We ran GW (G0W0@PBE) on SiGe (space group P-6m2) and found that its computed electronic band gap is 0.7 eV. Experimentally, Si0.5Ge0.5 (alloy, amorphous) has an optical gap of 1.45 eV (film, hydrogenated a-Si,Ge:H, about 50 at.% Ge, glow discharge, Tauc plot). We ran LDA on HgAg3 (space group Pm-3m) and found that its electronic density of states near the Fermi level (within about 0.2 eV) is 0.252 states/eV per atom, its ⟨v_F⟩ is 13.30 10⁵ m/s, its G_VRH is 30.47 GPa, its Hill-averaged Young's modulus is 84.67 GPa, its elastic constant C11 is 149.2 GPa and its elastic constant C12 is 116.9 GPa. When Ca3SbN (space group Pm-3m) (+1% uniaxial strain along [110]) is calculated with PBE, the strain-induced change in total energy is 0.838 meV per atom and the axial stress under uniaxial loading (tensile positive) is 1.146 GPa. We ran PBE on Hf9WCr3As (space group P6_3/mmc) and found that its atomic volume is 19 Å³/atom. We ran r2SCAN on Nb2W3C2N3 (space group P-6m2) (-1% (0001) biaxial strain) and found that its strain along the (0001) plane normal is 0.455 %. We ran LDA on AgCuAl3 (space group P2/m) (-0.5% uniaxial strain along [100]) and found that its electronic density of states near the Fermi level (within about 0.2 eV) is 0.294 states/eV per atom. When TiTaC2 (space group P4/mmm) is calculated with LAK, the ΔE_f is -0.9 eV per atom. When α-MnSO4 (non-spin-polarized) is calculated with PBE+U (remark: doubtful: it includes the strain energy of another functional's geometry), the energy relative to the FM-initialized state is 4666 meV per Mn atom.